bare W(110), band of the skeletal bend at C bonded to O and three W (mixed with the W-C stretch of C bonded to O and three W; skeletal bend at W bonded to C, O and 10 W; one mode per cell) at the reacting site after the step Ru(dmbd)(CO)3 → Ru(dmbd)(CO)2* + CO* (dmbd = 2,3-dimethylbutadiene), 1.1 nm² cell
functional: r2SCAN+rVV10
remark: not checked against measurements; the product may have lower forms
integrated IR absorption intensity per cell, polarised along the surface normal: 0.0 km/mol

reaction Ti(CH₃)Cl₃* + SiH₃* → Ti(CH₃)Cl₂* + SiH₃Cl* on the Si/Ti-terminated Ti₅Si₃(0001) surface
functional: RPBE//rev-vdW-DF2
remark: this method puts whole depositions too far uphill; the program warned about an electronic state
reaction energy at infinite separation of the adsorbed species: -0.30 eV

wurtzite GaN [P6₃mc], complex of Al at the Ga position and Li at the Ga position (Al(Ga)–Li(Ga)), spin state with total moment 3 μB for defect charge +1 and 2 μB for defect charge 0
functional: DD-r2SCAN + one-dimensional multiphonon theory with HSE06 coupling
remark: the same atoms are lower as another defect; the spin is unsure; the carrier changes its orbital on the way; from an extrapolated curve; such values missed their lab check badly, and real capture can be far faster
σ_p(T = 300 K) for direct multiphonon capture of a hole at a defect of charge 0: 6.8e-15 cm²

hydroxylated monoclinic HfO2(-111), with 2.3 terminal OH and 2.3 bridging OH per nm², reaction O-H* + VO(OiPr)3 → O-VO(OiPr)2* + iPrOH (first ligand exchange), 1.31 nm² cell
functional: ωB97M-V//r2SCAN+rVV10
remark: r2SCAN+rVV10 missed its lab check on barriers; includes a rearrangement after desorption
energetic span of the reaction path, desorption included (largest rise from any state to a later one): 0.56 eV

amorphous In-Ga-O with In:Ga = 2:1, O atom (neighbours Ga at 1.94 Å (which has 4 O), In at 2.17 Å (5 O), In at 2.18 Å (6 O), In at 2.24 Å (6 O)), quenched sample #5, defects: none, rearranged to lower energy, broadening: 1 eV, energy calibration: measured ZnO peak
functional: r2SCAN with a full core hole
remark: not checked against measurements; a learned potential made the glass
O K-edge absorption cross section at the 1st of 2 peaks: 1.62 Mb
O K-edge XANES peak height (absolute cross section, 2nd of 2 peaks): 0.71 Mb

amorphous In-Zn-O with In:Zn = 5:1, O atom (of those within 4 Å) whose 1s level changes most at an O vacancy holding two H (charge 0)
functional: HSE06 ΔSCF on r2SCAN geometries
remark: not checked against measurements; a learned potential made the glass; some sites aren't minima in HSE06; some sites include a lasting rearrangement of the glass
average O 1s chemical shift from the mean oxygen binding energy in the defect-free film (8 sites): -0.13 eV
lowest O 1s core-level shift among 8 sites, relative to the mean O 1s binding energy of the defect-free film: -0.86 eV
O 1s BE shift vs. the defect-free film's O mean (highest of 8 sites): 0.28 eV
dispersion (1 s.d.) of oxygen 1s core-level shifts among 8 sites: 0.36 eV
ΔBE(O 1s) vs. the defect-free film's O mean, avg. of the 3 sites bonded to 3 In + 1 Zn: -0.20 eV
site-averaged O 1s CLS in 4-fold indium coordination (4 sites, site BE minus mean O BE in the defect-free film): 0.11 eV

a 5-layer stack of H-MoTe2 in AbA BcB AbA BcB CaC stacking, sites lettered from the bottom, anions in capitals
functional: HSE06 on r2SCAN+rVV10 geometries
remark: not checked against measurements
Γ-point valence band edge referenced to the upper vacuum level: -5.204 eV
contribution of layer 1 from the bottom to the valence band maximum: 3 %
contribution of layer 2 from the bottom to the valence band maximum: 16 %
contribution of layer 3 from the bottom to the valence band maximum: 29 %
contribution of layer 4 from the bottom to the valence band maximum: 38 %
contribution of layer 5 from the bottom to the valence band maximum: 14 %

SiC (polytype 4H, P63mc) with 7.6×10²⁰ cm⁻³ of Tl impurities at 1.56% occupancy of the C sublattice, r2SCAN cell dimensions of the dopant-free crystal, periodic neutral dopants, h site 4-fold coordinated by Si, local point group 3m, spin-orbit effects excluded
functional: HSE06 on r2SCAN geometries
remark: not checked against measurements; another form is close in energy, and other methods may prefer it
net magnetisation per impurity atom: 1 μ_B
atom-resolved magnetic moment M(Tl): 0.22 μ_B
magnetization on the sites adjacent to Tl: 0.19 μ_B

diamond cubic Si [Fd-3m], Bi on Si's site next to a vacancy of Si, charge 0, spin 1/2, about Cs symmetry, nucleus: Si with 3 Si at 2.34 to 2.35 Å, 3.85 Å from the atom with the most spin
functional: DD-PBE0 on HSE06 geometries
remark: the ground state is unsure; may be spin-contaminated; rough, as it's sensitive to the k-mesh; the isotropic part lacks core polarization
²⁹Si Fermi contact term: 166 MHz
²⁹Si dipolar hyperfine coupling T (A∥ = a_iso + 2T): 33.8 MHz

α-cristobalite SiO₂(101) surface with 4.9 single silanol groups per nm², band of the Si-O stretch of O bonded to Mo and Si (mixed with the Mo-O stretch of O bonded to Mo and Si; one mode per cell) at the reacting site after the step O-Mo(NMe2)3* → O-MoH(NMe2)2* + MeN=CH2 (earlier: Mo(NMe2)4 binds at O-H and loses NMe2 as HNMe2), in-plane cell area of 1.6 nm²
functional: rev-vdW-DF2
remark: not checked against measurements; the product may have lower forms
integrated IR absorption intensity per cell, polarised along the surface normal: 370 km/mol

gas-phase dissociation MnMe(CO)3 → Mn(CO)3 + CH3
functional: CCSD(T)//ωB97X-D3(BJ)
remark: not checked against measurements; some of this molecule's thresholds have a large triples correction; a ground state's spin is unsure; spin-contaminated
BDE at 0 K: 2.53 eV

MFM capacitor at 0 V (ferroelectric: tetragonal P4mm BaTiO₃ (001), both electrodes: Pt (001)), 17 cation planes thick, ending in TiO2, fcc Pt strained to fit the film, abrupt single-domain model, with Al in place of all the outermost cations at its top interface, polarized toward the top interface, reached by spontaneous reversal from the opposite polarity, planes counted from the interface that the polarization points away from
functional: r2SCAN+rVV10
remark: not checked against measurements
Bader charge averaged over the cations in cation plane 7: 2.30 e
Bader charge averaged over the cations in cation plane 8: 1.56 e
Bader charge averaged over the cations in cation plane 9: 2.30 e
Bader charge averaged over the cations in cation plane 10: 1.56 e
Bader charge averaged over the cations in cation plane 11: 2.30 e
Bader charge averaged over the cations in cation plane 12: 1.56 e

the reaction Ti(N(CH3)2)2(Cp)* → Ti(N(CH3)2)(Cp)* + N(CH3)2* on Si/Ti-terminated C54-TiSi2(131) (axes a < b < c)
functional: harmonic transition-state theory on RPBE//rev-vdW-DF2
remark: no saddle was found on the path
base-10 logarithm of the forward reaction rate constant in s⁻¹ at 200 °C: 13.0
base-10 logarithm of the forward reaction rate constant in s⁻¹ at 300 °C: 13.1
base-10 logarithm of the forward reaction rate constant in s⁻¹ at 400 °C: 13.1
log10 of the backward rate constant in site⁻¹ s⁻¹ at 300 °C and unit coverages: 3.0

W(110)/m-HfO₂(010)/W(110) stack with 5.6 extra O atoms per nm², W atom (bonded to 1 H at 1.90 Å, 1 O at 2.30 Å and 7 W at 2.63 to 3.12 Å; bonded to the added H; in the electrode's outer plane) at interstitial H (1.3 Å outside the electrode's outer plane) in a stack
functional: PBEsol ΔSCF on r2SCAN geometries
remark: atoms' shifts narrowly missed their lab check; one small model of the interface
Fermi-level-referenced W 4f7/2 binding energy (calibrated with one measured line): 31.16 eV
W 4f core-level shift relative to the mean binding energy inside the defect-free electrode: 0.02 eV
ΔE_init(W 4f) relative to the mean binding energy inside the electrode of the defect-free cell: 0.16 eV
total minus initial-state W 4f core-level shift, both measured from the mean line inside the electrode in the defect-free model: -0.14 eV

elementary step SiF₃CH₃* + * → CH₃* + SiF₃* on Si-terminated Mo₅Si₃(110)
functional: harmonic transition-state theory on r2SCAN+rVV10//rev-vdW-DF2
remark: the same calculation in rev-vdW-DF2 missed its lab check on barriers
base-10 logarithm of the forward reaction rate constant in s⁻¹ at 200 °C: -7.3
base-10 logarithm of the forward reaction rate constant in s⁻¹ at 300 °C: -4.1
base-10 logarithm of the forward reaction rate constant in s⁻¹ at 400 °C: -1.8
log10 of the backward rate constant in site⁻¹ s⁻¹ at 300 °C and unit coverages: -6.8
log10 of the probability of reaction per surface impingement from the gas at 300 °C: -16.8

amorphous Ga-Zn-O with Ga:Zn = 2:1, Ga atom (bonded to 4 O at 1.84 to 1.87 Å), defect-free quenched configuration #8
functional: DFT-r2SCAN
remark: such values missed their lab check; a learned potential made the glass
C_Q(⁷¹Ga): 14.0 MHz
quadrupolar asymmetry parameter η_Q: 0.48

gaseous AuO, name: gold monoxide
functional: binary-encounter-Bethe (BEB) theory on Hartree-Fock orbitals with an ωB97M-V threshold
remark: not checked against measurements
⟨σ_ion v⟩ for Maxwellian electrons at kT_e = 2 eV: 1.6e-16 m³/s

RhSi [Pnma], He trapped at a vacancy of Rh, He next to 6 Si and 4 Rh, including the vacancy's formation, He taken from He gas, removed Rh referred to the pure element
functional: RPBE on rescaled r2SCAN geometries
remark: not checked against measurements
dissolution energy neglecting zero-point vibrations: 4.34 eV
solution energy including r2SCAN zero-point energy: 4.44 eV

Ru(0001), with a quarter layer of O in hcp hollows (2×2), F atom (bonded to C; one of 3 alike) of intact adsorbed CF3, coverage 0.99 per nm²
functional: r2SCAN+rVV10
F–C bond length: 1.37 Å
vertical distance above the highest heavy atom of the adsorbate-free surface: 1.5 Å

adsorbate-free wurtzite ZnO(101̄0), ligand transfer O* + BF3 → O-BF2* + F*, which hands F to a top Zn atom (originally bonded to 3 O), surface area of 1.34 nm² per cell
functional: HSE06-D3(BJ)//r2SCAN+rVV10
remark: not checked against measurements; a higher saddle may lie on the way; the saddle covers only a later part of the step
transition-state energy relative to the separated reactants: -1.27 eV

alpha-Al2O3 [R-3c], Os on Al's site, charge +3, spin 1, about C1 symmetry, nucleus: Os with 6 O at 1.83 to 1.96 Å, part of the defect and with the most spin
functional: r2SCAN on HSE06 geometries
remark: transition-metal guests' couplings missed their lab check; the orbital term is left out, and may be large; the isotropic part lacks core polarization; in a test radical the isotropic part was over 25% off the all-electron value
¹⁸⁹Os anisotropic hyperfine parameter b (A_∥ = a + 2b): 31.6 MHz

(001)-oriented SnF₄ surface, reaction SnBr3* + F* + HBr(g) → SnBr4* + HF(g) at a top Sn atom (originally bonded to 6 F), surface area of 1.65 nm² per cell
functional: rev-vdW-DF2//r2SCAN+rVV10
remark: not checked against measurements; a state may be metastable
reaction energy for uptake of the ligand: -0.29 eV

gas-phase silylation Rh(hfac)(CO)2 + SiHCl3 → Rh(SiCl3)(CO)2 + Hhfac, Hhfac: hexafluoroacetylacetone (enol), hfac: hexafluoroacetylacetonate
functional: r2SCAN-D4//ωB97X-D3(BJ)
remark: not checked against measurements
singlet TS enthalpy at 298 K with respect to the isolated reactants (step 1 of 2): 49.6 kJ mol⁻¹

tetragonal WSi₂ [I4/mmm], Re at the Si position (Re(Si)), chemical-potential range limited by precipitation of the pure elements or by vacancies forming spontaneously, without other compounds as competing phases
functional: RPBE on r2SCAN geometries
remark: not checked against measurements; may not be converged with the cell's size
defect formation energy of dissolved Re, W-rich chemical potentials, bulk Re reference: 3.32 eV
defect formation energy of dissolved Re, Si-rich chemical potentials, bulk Re reference: 3.77 eV